Simulation summary

formula	symmetry	method	PCE under the lamp [%]	fill factor (FF) under the lamp [%]	short-circuit current per unit incident power under lamp illumination [mA/W]	open-circuit voltage (V_OC) under the lamp [V]
ZnInAsSe	R3m, #160	a photovoltaic cell's simulation (drift-diffusion, with HSE06's gap and AMSET on r2SCAN's bands)	2.82	45	414	0.15